First-principles data

[r²SCAN+U] Sr3CoO5 (P-43m): maximum magnetic moment on an individual atom = 2.99 μ_B, magnetization = 0.00 T, energy by which FM order is favored over the best competing order = -1 meV per magnetic atom
[r2SCAN] NiIrB (Fdd2) (remark: the magnetic order is undecided): maximum magnetic moment on an individual atom = 0.35 μ_B, magnetization = 0.12 T, magnitude of the spin polarisation of the Fermi-level density of states = 30 %, energy by which FM order is favored over the best competing order = 1 meV per magnetic atom
[r²SCAN+U+rVV10] RbNaMn2O4 (Pmn2_1): maximum magnetic moment on an individual atom = 3.31 μ_B, magnetization = 0.00 T, energy by which FM order is favored over the best competing order = -54 meV per magnetic atom
[r²SCAN+U] Cr2VO5 (Cc) (remark: the magnetic order is undecided): maximum magnetic moment on an individual atom = 2.44 μ_B, energy by which FM order is favored over the best competing order = 0.2 meV per magnetic atom